When the He(i) defect in dinickel silicide in Pnma, orthorhombic (under 1 bar of He, if no compound forms) is calculated with r2SCAN+rVV10 on rescaled r2SCAN geometries (remark: not checked against measurements), the log10 of the solubility in He atoms per host atom (100 °C) is -73.0, the log10 of the solubility in He atoms per host atom (400 °C) is -43.5 and the log10 of the solubility in He atoms per host atom (800 °C) is -29.9.
When interstitial He in TiAl in P4/mmm (under 1 bar of He, if no compound forms) is calculated with PBEsol on rescaled r2SCAN geometries (remark: not checked against measurements; run without spin, though r2SCAN would give the crystal moments), the log10 of the solubility in He atoms per host atom (100 °C) is -51.4, the log10 of the solubility in He atoms per host atom (400 °C) is -31.1 and the log10 of the solubility in He atoms per host atom (800 °C) is -21.7.
We ran RPBE on rescaled r2SCAN geometries on the He(i) defect in nickel disilicide in Fm-3m, cubic (under 1 bar of He, if no compound forms) (remark: not checked against measurements) and found that its log10 of the solubility in He atoms per host atom (100 °C) is -31.8, its log10 of the solubility in He atoms per host atom (400 °C) is -20.8 and its log10 of the solubility in He atoms per host atom (800 °C) is -15.6.
We ran PBEsol on rescaled r2SCAN geometries on the He(i) defect in tantalum carbide in Fm-3m, cubic (under 1 bar of He, if no compound forms) (remark: not checked against measurements) and found that its log10 of the solubility in He atoms per host atom (100 °C) is -87.2, its log10 of the solubility in He atoms per host atom (400 °C) is -51.3 and its log10 of the solubility in He atoms per host atom (800 °C) is -34.6.